First-principles data

formula; symmetry; case; functional; remark; result
monoclinic Bi4 Ge1 Sn1 Te8; C2/m, monoclinic; ultrathin sheet, 2 layers; rev-vdW-DF2; -; "mean distance to the nearest neighbour 3.060 Å; height between the outermost atoms 25.10 Å; mean spacing of the layers 13.92 Å"
monoclinic Cd1 Ga2 In2 Mg1 O8; Pm, monoclinic; -; PBE; doubtful: it includes the strain energy of another functional's geometry; formation energy -1.71 eV/atom
trigonal Cd1 Pb1 Sn1 Te3; P3m1, trigonal; -; PET-MAD-S 1.6 (machine-learned potential); without LO-TO splitting; highest zone-center phonon frequency 126 cm-1
In3Ga2P3As2; Cm; neutral Ga-on-In antisite (next to 3 As and 1 P), 30-atom cell, from the pure elements; PBE; -; formation energy -0.40 eV
(1 0 0) orthorhombic ordered InTe0.5S0.5 surface; Pmn21, orthorhombic; 8.4 Å film; HSE06; -; theoretical smallest direct gap 1.520 eV
NiCoPd; P3m1; (11-20) surface, 3.9 Å film; EAM (force field); -; surface energy 1.95 J/m2
(1 0 0) tetragonal Ba1 Pt1 Si3 surface; I4mm, tetragonal; 8.8 Å film; LDA; -; work function 3.82 eV
trigonal S2 Se4 Sn3; P-3m1, trigonal; P_{S} defect, 25% P; rev-vdW-DF2; -; "lattice constant a 3.857 Å; lattice constant c 17.37 Å; mean distance from the doped site to its 3 nearest neighbours 2.542 Å; change in volume per atom -0.979 %"